Simulation summary

We ran PBE on LiPd [Fd-3m] and found that its ρ_calc is 6.40 g/cm3, its energy relative to competing phases is 105 meV per atom, its cohesive energy (E_coh) is 2.99 eV per atom and its density of states at the Fermi level is 0.45 per eV per atom. We ran PBE on Fe4YSi2 [Pnnm] and found that its magnetic moment per atom is 0.00 μ_B/atom. We ran HSE06 on SnBa2CsS4Cl [I4/mcm] and found that its computed smallest valence-to-conduction band separation at the same k-point is 3.44 eV. We ran r²SCAN+rVV10 on CuBiS2 [Cmc21] and found that its ρ_calc is 6.38 g/cm3, its energy relative to competing phases is 20 meV per atom and its cohesive energy (E_coh) is 3.56 eV per atom. Experimentally, CuBiS2 (emplectite, Pnma) has a density of 6.38 g/cm³ (298 K). We ran r2SCAN on SnHf2N MAX phase and found that its mean atomic volume is 16.6 Å^3/atom. We ran r²SCAN+rVV10 on Be2MgCs2Se4 [P42/mcm] and found that its computed smallest valence-to-conduction band separation at the same k-point is 2.64 eV. We ran r²SCAN+rVV10 on InNaS2 [P2] and found that its computed energy gap is 0.25 eV. When InNaS2 (R-3m) is measured, the band gap is 2.3 eV. We ran r2SCAN on RbAgF5 [P21] and found that its computed smallest valence-to-conduction band separation at the same k-point is 1.01 eV. We ran HSE06 on CdIn2S4 [Fd-3m] and found that its computed energy gap is 2.24 eV. In experiments on it, the band gap is 2.21 eV (300 K, indirect, reflectivity). We ran r²SCAN+rVV10 on Na4P2S6 [C2/m] and found that its formation enthalpy is -1.01 eV per atom. We ran HSE06 on AgBa2H5 [P4/mmm] and found that its computed energy gap is 0.05 eV. When MnSr2As2 [Ibam] is calculated with r²SCAN+rVV10, the mean atomic volume is 26.9 Å^3/atom. When Cs3ZnH5 [I4/mcm] is calculated with r2SCAN, the ρ_calc is 3.75 g/cm3 and the cohesive energy (E_coh) is 2.01 eV per atom. We ran r2SCAN on Bi3Pb3Zr10 [P-62m] and found that its magnetic moment per atom is 0.04 μ_B/atom. When Mo2Ti2N3 [R-3m] is calculated with r2SCAN, the magnetic moment per atom is 0.00 μ_B/atom. When PtPdS2 [Pmmm] is calculated with r2SCAN, the mean atomic volume is 18.8 Å^3/atom.